transition-state theory on rev-vdW-DF2//r2SCAN+rVV10 run on amorphous SiO2 surface bearing 4.1 OH groups per nm², reaction [CHO2]* + Hf(NMe2)4 → NMe2* + [CHO2]Hf(NMe2)3 (Hf(NMe2)4 = tetrakis(dimethylamido)hafnium) at a full inhibitor layer of HCOOH (bound by HCOOH + OH* → CHO2* + H2O; 4.1 per nm²), less one molecule per cell,, 1.45 nm² supercell, gas pressure 10 Pa (remark: not checked against measurements; a higher saddle may lie on the way; one patch of a glass that a learned potential made; the slab has a lower form; with estimated vibrations) finished: log10 of the rate constant from the adsorbed state in s⁻¹ at 250 °C = 3.7
transition-state theory on ωB97M-V//r2SCAN+rVV10 run on amorphous Si3N4 with 4.3 NH2 and 4.3 NH per nm², reaction BuCCH → C6H10* (in which the surface's Si-N bond parts; BuCCH = 1-hexyne), 1.16 nm² cell, gas at 10 Pa (remark: r2SCAN+rVV10 missed its lab check on sticking probabilities; its edge-sharing tetrahedra may be unusually reactive; one patch of a glass that a learned potential made; the slab has a lower form; with estimated vibrations) finished: log10 of the rate constant from the adsorbed state in s⁻¹ at 250 °C = -11.4